Computed values

formula, symmetry, system, method, remark, defect formation enthalpy ΔHf [eV]
monoclinic MoWS3Te, "Pm, #6", "neutral Te antisite on the Mo site (next to 5 S and 1 Te), vs. pure elements, 24 atoms/cell", rev-vdW-DF2, -, 5.8
tetragonal InIr2Sc, "P4/mmm, #123", "neutral missing Sc atom, vs. pure elements, 32 atoms/cell", GGA-PBEsol, -, 5.0
monoclinic AuPd3Fe, "C2/c, #15", "neutral missing Fe atom, vs. pure elements, 30 atoms/cell", r²SCAN+rVV10, doubtful: it includes the strain energy of another functional's geometry, 1.6
tetragonal NbSrO3, "I4/mcm, #140", "neutral interstitial H, vs. pure elements, 30 atoms/cell", r²SCAN, -, 1.1
rhombohedral ZrSnO3, "R-3, #148", "neutral native Zr interstitial, vs. pure elements, 40 atoms/cell", rVV10, -, -1.2
rhombohedral AgPd2B, "R3m, #160", "neutral missing Ag atom, vs. pure elements, 28 atoms/cell", BEEF-vdW, doubtful: it includes the strain energy of another functional's geometry, 1.0
tetragonal ZnPd5Nb, "P4/mmm, #123", "neutral missing Pd atom (11-fold site), vs. pure elements, 28 atoms/cell", HSE06, doubtful: it includes the strain energy of another functional's geometry, 2.1
rhombohedral Zn2SrBa, "R3m, #160", "neutral missing Zn atom (site 2 of 2), vs. pure elements, 28 atoms/cell", r²SCAN, -, 0.8
trigonal NbTa5As3P3, "P3m1, #156", "neutral missing As atom (site 2 of 3), vs. pure elements, 36 atoms/cell", GGA-PBEsol, -, 3.9
tetragonal GaInCu2Pd2Hf2, "P-4m2, #115", "neutral In antisite on the Ga site, vs. pure elements, 32 atoms/cell", PET-OMat-S (machine-learned potential), -, 0.3
hexagonal SnLaMg, "P6_3/mmc, #194", "neutral missing Mg atom, vs. pure elements, 36 atoms/cell", HSE06, doubtful: it includes the strain energy of another functional's geometry, 0.5
MgCd2ZnO4, P2/m, "neutral Zn vacancy, 32-atom cell, from the pure elements", LAK, doubtful: it includes the strain energy of another functional's geometry, 5.1
Au5In8Sb2, Cm, "neutral In vacancy (site 4 of 8), 45-atom cell, from the pure elements", GGA-PBEsol, -, 0.2
monoclinic Al3Cu2Ti, "Pm, #6", "neutral missing Cu atom (9-fold site), vs. pure elements, 24 atoms/cell", HSE06, doubtful: it includes the strain energy of another functional's geometry, 0.9
rhombohedral VTiSc2O6, "R3, #146", "neutral missing Sc atom (site 2 of 2), vs. pure elements, 40 atoms/cell", HSE06, not the ground state; doubtful: it includes the strain energy of another functional's geometry, 5.6
cubic GaSc3O, "Pm-3m, #221", "neutral missing O atom, vs. pure elements, 40 atoms/cell", SevenNet-0 (machine-learned potential), -, 7.4
InGa7Sb8, Pmm2, "neutral In-on-Ga antisite (site 3 of 5), 32-atom cell, from the pure elements", HSE06, doubtful: it includes the strain energy of another functional's geometry, 0.2
cubic WV6Ge, "Pm-3, #200", "neutral vanadium antisite on the Ge site, vs. pure elements, 32 atoms/cell", r²SCAN+SOC, doubtful: it includes the strain energy of another functional's geometry, 1.5
trigonal Nb3Ti3Hf2C4, "P3m1, #156", "neutral missing Hf atom (next to 6 Hf, 3 Nb and 3 Ti), vs. pure elements, 48 atoms/cell", r²SCAN, -, 2.5
tetragonal PtMn3N, "P-4m2, #115", "neutral Pt antisite on the Mn site (site 2 of 2), vs. pure elements, 40 atoms/cell", HSE06, doubtful: it includes the strain energy of another functional's geometry, 0.6
rhombohedral Zn3Be2S3Se2, "R3m, #160", "neutral missing S atom (next to 1 Be and 3 Zn), vs. pure elements, 40 atoms/cell", HSE06, doubtful: it includes the strain energy of another functional's geometry, 4.0
cubic Pd7Ru, "Fm-3m, #225", "neutral missing Pd atom (next to 12 Pd), Ru-rich case, periodic cell with 32 atoms", r²SCAN, -, 1.2
tetragonal AlGa4Mn, "I4/mcm, #140", "neutral interstitial H, vs. pure elements, 24 atoms/cell", r²SCAN, doubtful: it includes the strain energy of another functional's geometry, 0.5
trigonal Sn3HfS4Se4, "P3m1, #156", "neutral missing Sn atom (site 1 of 3), vs. pure elements, 36 atoms/cell", HSE06+D3(BJ), doubtful: it includes the strain energy of another functional's geometry, 2.2
trigonal Ti2Hf3Se9Te, "P3m1, #156", "neutral missing Se atom (site 1 of 9), vs. pure elements, 45 atoms/cell", r²SCAN+D3(BJ), -, 4.1
tetragonal Sn3InMg12, "P4/mmm, #123", "neutral missing Mg atom (site 5 of 5), vs. pure elements, 32 atoms/cell", HSE06, doubtful: it includes the strain energy of another functional's geometry, 0.6
Y3MnAl3Ge2, P-62m, "neutral Y-on-Al antisite, 27-atom cell, from the pure elements", PET-OMat-S (machine-learned potential), not the ground state, 1.2
tetragonal In4PAs2Sb, "P-42m, #111", "neutral missing P atom, vs. pure elements, 32 atoms/cell", MACE-MPA-0+D3(BJ) (machine-learned potential), -, 1.3
orthorhombic CdMg3CsAs3, "Pmm2, #25", "neutral Mg antisite on the Cd site, vs. pure elements, 32 atoms/cell", LDA, doubtful: it includes the strain energy of another functional's geometry, -0.8
triclinic ZnHg5SeTe5, "P1, #1", "neutral native Zn interstitial, vs. pure elements, 36 atoms/cell", GGA-PBEsol, doubtful, 1.1
cubic Ni4PdV, "F-43m, #216", "neutral interstitial N, vs. pure elements, 24 atoms/cell", GGA-PBEsol, -, 0.8
tetragonal ZnAg5Mg, "P4/mmm, #123", "neutral Ag antisite on the Mg site, vs. pure elements, 28 atoms/cell", MACE-MPA-0 (machine-learned potential), -, 0.6